Simulation summary

With HISS, we obtain for a missing As atom with added O near the Al₂O₃-on-As-terminated-In₀.₅Ga₀.₅As(001) interface (1.1 Å into the In0.5Ga0.5As from interface 1, the upper As-terminated (001) face of In0.5Ga0.5As against Al2O3) (remark: one site in one model; one charge is only metastable; the same calculation in HSE06 missed its lab check) a +1/0 trap level above the In₀.₅Ga₀.₅As valence band edge of 1.22 eV.